DFT results

Calculations on a sheet of BiSbTe3 with HSE06@PBE yield a calculated E_gap of 1.20 eV. Calculations on Li2ThN2 (P-3, no. 147) with HSEsol yield a calculated E_gap of 3.17 eV.